amorphous Si3N4 with 4.3 NH2 and 4.3 NH per nm², reaction N-H* + HfCl4 → N-HfCl3* + HCl, 1.16 nm² cell, gas at 10 Pa by transition-state theory on ωB97M-V//r2SCAN+rVV10 (remark: r2SCAN+rVV10 missed its lab check on sticking probabilities; its edge-sharing tetrahedra may be unusually reactive; one patch of a glass that a learned potential made; the slab has a lower form) => log10 of the net rate per site in s⁻¹, ignoring competing reactions (150 °C) 1.7, log10 of the net rate per site in s⁻¹, ignoring competing reactions (250 °C) 3.7, log10 of the net rate per site in s⁻¹, ignoring competing reactions (350 °C) 4.0, log10 of the net rate per site in s⁻¹, ignoring competing reactions (450 °C) 4.0
amorphous HfO2 with 6.7 OH per nm², reaction O-H* + Hf(OtBu)4 → O-Hf(OtBu)3* + tBuOH (Hf(OtBu)4 = tetrakis(tert-butoxo)hafnium), 2.39 nm² cell by r2SCAN+rVV10 (remark: includes a surface proton's move; one patch of a glass that a learned potential made) => length of the new Hf-O bond in the product 2.17 Å
cubic C [Fd-3m, #227], Hf_C, electrically neutral, 1x10^20 defects/cc by PBEsol (partly with r2SCAN force constants) + T-matrix and Boltzmann transport (remark: the same calculation in r2SCAN missed its lab check; from a small supercell, whose images affect the defect strongly) => mean phonon-defect scattering rate from the mass change alone (4 THz) 27 ns⁻¹, mean phonon-defect scattering rate from the mass change alone (6 THz) 1400 ns⁻¹, mean phonon-defect scattering rate from the mass change alone (8 THz) 230 ns⁻¹, mean phonon-defect scattering rate from the mass change alone (12 THz) 73 ns⁻¹, mean phonon-defect scattering rate from the mass change alone (16 THz) 55 ns⁻¹, mean phonon-defect scattering rate from the mass change alone (24 THz) 80 ns⁻¹
aqueous cleavage of the Hf-O bond of Hf(OH)3-OTi(OH)3 (a cluster model of doped or mixed HfO2) by H2O2 (keeping its O-O bond), 3 additional explicit waters, etchant concentration 1 mol L⁻¹, via initial coordination of the entering ligand to the metal, not the lowest route located by ωB97M-V/C-PCM//B3LYP-D4 (remark: this method missed its lab check; the metal has fewer neighbors than in many solids, so may react far more easily than its film; the metal may hold too few waters; ωB97M-V's barriers on metals are below measured ones; forms with a further bridge, which can be much lower, were left out) => Gibbs energy barrier at 25 °C (largest rise from the reactants or any minimum reached first) 96.8 kJ/mol
Mo(110) with adsorbed CH3CH2I by RPBE//rev-vdW-DF2 (remark: the same calculation in rev-vdW-DF2 missed its lab check) => adsorption energy (negative if bound) -0.56 eV, formation energy (against CH4(g), HI(g) and H2(g)) 0.91 eV
amorphous SiO2 with 4.1 OH per nm², surface O atom (bonded to Si, and to Mg of the adsorbate; 2.0 Å below the adsorbate-free surface's top heavy atom) beside the adsorbed product of the step O-H* + O-Mg(C5H5)* → (O)2Mg* + CpH (earlier: MgCp2 binds at O-H and loses Cp as CpH), coverage 0.69 per nm² by r2SCAN ΔSCF on r2SCAN+rVV10 geometries (remark: its lab check passed, but had no case like this; one small patch, and a learned potential made the glass; the surface is metastable, as it has a lower form; the product may have lower forms) => core-level O 1s binding energy (from the vacuum level of the adsorbate-free surface, calibrated to one measured line) 535.90 eV, core-level O 1s binding-energy shift (relative to the substrate's own line) -2.30 eV, initial-state part of the O 1s shift (relative to the substrate's own line) -2.10 eV, final-state (screening) part of the O 1s shift (relative to the substrate's own line) -0.20 eV
GeSi3 [P-4m2], Er on Ge's site, an ordered alloy by DD-RSH-CAM (remark: this method missed its lab check) => highest stable charge 1 e, lowest stable charge -1 e
diamond cubic Si [Fd-3m], Al on Si's site next to interstitial Co, charge 0, spin 1, about C3v symmetry, nucleus: Al with 4 Si at 2.38 to 2.47 Å and 1 Co at 2.42 Å, part of the defect, 2.42 Å from the atom with the most spin by HSE (remark: the isotropic part lacks core polarization) => principal ²⁷Al hyperfine value (smallest in size) 0.07 MHz, principal ²⁷Al hyperfine value (middle in size) 3.54 MHz, principal ²⁷Al hyperfine value (largest in size) 3.54 MHz